First-principles data

NbS (P4/nmm) was studied in r2SCAN+rVV10, where its frequency of the highest optical mode at q = 0 neglecting LO–TO splitting equals 310 cm^-1.